DFT results

Calculations on Sc substituting for Y in YCI (C2/m) (12.5% Sc) with PBE+D3(BJ) yield a D(E) averaged from about 0.4 eV below to about 0.4 eV above E_F of 0.264 states/eV per atom.

With PBEsol, we obtain for Ge2PbC3 (P3m1) a D(E) averaged from about 0.4 eV below to about 0.4 eV above E_F of 0.197 states/eV per atom.

With WC, we obtain for rhombohedral V3BiSb (R-3m, rhombohedral) a D(E) averaged from about 0.4 eV below to about 0.4 eV above E_F of 0.926 states/eV per atom.

With r²SCAN+rVV10, we obtain for a neutral titanium vacancy defect (site 1 of 2) in trigonal LiTi3Se6 (P-3m1, trigonal) (30 atoms/cell) a D(E) averaged from about 0.4 eV below to about 0.4 eV above E_F of 0.399 states/eV per atom.

With PBEsol, we obtain for trigonal Si3CGe2 (P3m1, trigonal) a D(E) averaged from about 0.4 eV below to about 0.4 eV above E_F of 0.150 states/eV per atom.

With PBE+D3(BJ), we obtain for rhombohedral Nb3MoS8 (R3m, rhombohedral) (remark: doubtful) a D(E) averaged from about 0.4 eV below to about 0.4 eV above E_F of 0.566 states/eV per atom.

Calculations on Ag2AuSn (P3m1) with SCAN (remark: doubtful) yield a D(E) averaged from about 0.4 eV below to about 0.4 eV above E_F of 0.297 states/eV per atom.

With LAK, we obtain for a neutral antimony vacancy defect in rhombohedral SbAs (R3m, rhombohedral) (32 atoms/cell) a D(E) averaged from about 0.4 eV below to about 0.4 eV above E_F of 0.258 states/eV per atom.

With vdW-DF-C09, we obtain for a neutral palladium vacancy defect in hexagonal LiPd (P-6m2, hexagonal) (36 atoms/cell) a D(E) averaged from about 0.4 eV below to about 0.4 eV above E_F of 0.312 states/eV per atom.

With rev-vdW-DF2, we obtain for copper on the silver site in rhombohedral Ni2AgSn (R-3m, rhombohedral) (biaxial ε_∥ = +1.6% on (111), 25% Cu) a D(E) averaged from about 0.4 eV below to about 0.4 eV above E_F of 0.626 states/eV per atom.

With PBE, we obtain for rhombohedral In2Ga2AsSb3 (R3m, rhombohedral) a D(E) averaged from about 0.4 eV below to about 0.4 eV above E_F of 0.096 states/eV per atom.

Calculations on orthorhombic La2SnS5 (Pbam, orthorhombic) with PBE (remark: doubtful) yield a D(E) averaged from about 0.4 eV below to about 0.4 eV above E_F of 0.076 states/eV per atom.

With PBEsol, we obtain for orthorhombic TaV2Mn3Sn2 (Amm2, orthorhombic) a D(E) averaged from about 0.4 eV below to about 0.4 eV above E_F of 0.961 states/eV per atom, a spin polarization around the Fermi energy of 9.65 %, a max. atomic spin moment m_s of 1.783 μ_B and a mixing enthalpy with respect to P-6m2 V3Mn3Sn2 and P-6m2 Ta3Mn3Sn2 of -0.084 meV/atom.

Calculations on tetragonal RuCuAl4 (P4/mmm, tetragonal) with PBEsol yield a D(E) averaged from about 0.4 eV below to about 0.4 eV above E_F of 0.373 states/eV per atom.

With LAK, we obtain for a neutral iridium-on-yttrium antisite in C15 YIr2 (Fd-3m, cubic) (24 atoms/cell) a D(E) averaged from about 0.4 eV below to about 0.4 eV above E_F of 0.753 states/eV per atom.

Calculations on a neutral ruthenium vacancy defect in monoclinic SrRuBi2 (C2/m, monoclinic) (32 atoms/cell) with AM05 (remark: doubtful) yield a D(E) averaged from about 0.4 eV below to about 0.4 eV above E_F of 0.494 states/eV per atom.

With PBEsol, we obtain for oxygen on the carbon site in monoclinic TaNb2CN2 (C2, monoclinic) (at a (100) biaxial strain of +2.4% (ordered structure's axes), site fraction 1/4) a D(E) averaged from about 0.4 eV below to about 0.4 eV above E_F of 0.284 states/eV per atom.

Calculations on Mg substituting for Ag in AgSbTe2 (R-3m) (1 in 7) with PBE yield a D(E) averaged from about 0.4 eV below to about 0.4 eV above E_F of 0.228 states/eV per atom.

Calculations on 1T-PtSe2 ((0001) biaxial strain, ε_∥ = +1.6%) with rSCAN yield a D(E) averaged from about 0.4 eV below to about 0.4 eV above E_F of 0.223 states/eV per atom.

Calculations on cadmium on the indium site in trigonal AuInTe2 (P3m1, trigonal) (1/9 substitution) with vdW-DF2 yield a D(E) averaged from about 0.4 eV below to about 0.4 eV above E_F of 0.192 states/eV per atom.

With PBE, we obtain for vacancy-ordered double perovskite Cs2MoCl6 (remark: doubtful) a D(E) averaged from about 0.4 eV below to about 0.4 eV above E_F of 0.416 states/eV per atom and a spin polarization around the Fermi energy of 99.93 %.

With PBE, we obtain for orthorhombic MoGeSi (Pmn21, orthorhombic) a D(E) averaged from about 0.4 eV below to about 0.4 eV above E_F of 0.131 states/eV per atom.

With r²SCAN+SOC, we obtain for a neutral zirconium-on-tantalum antisite (site 2 of 2) in rhombohedral ZrTa4C5 (R-3m, rhombohedral) (40 atoms/cell) a D(E) averaged from about 0.4 eV below to about 0.4 eV above E_F of 0.280 states/eV per atom.

With AM05, we obtain for bismuth on the silicon site in Mn5Si3-type Y5Si3 (16.7% Bi doping) a D(E) averaged from about 0.4 eV below to about 0.4 eV above E_F of 0.690 states/eV per atom.